DFT (r2SCAN) gives rhombohedral Nb2Au3Cu3Se8 in R3m a shear modulus μ of 20 GPa and a Young's modulus of 49 GPa.